Calculated properties

- YSc2HfP4 (space group P2/m): r2SCAN meta-GGA shear modulus 77.2 GPa, Young's modulus 188 GPa, Poisson ratio 0.21, density 5.14 g/cm³, hydrostatic bulk modulus 110 GPa, universal anisotropy index 0.37
- BaRhBN (space group P4/nmm): r2SCAN meta-GGA mean Bader basin volume (Ba) 23.6 Å³, mean Bader basin volume (Rh) 17.7 Å³, mean Bader basin volume (B) 5.7 Å³, mean Bader basin volume (N) 16.7 Å³
- ScHf2Ni2 (space group P4/mbm): r2SCAN meta-GGA mean interband ε2 from 800 to 2500 nm 49
- Li2TiCl6 (space group R-3): r²SCAN+rVV10 energy above hull 0.0 meV/atom, cohesive energy 3.78 eV/atom, density 2.42 g/cm³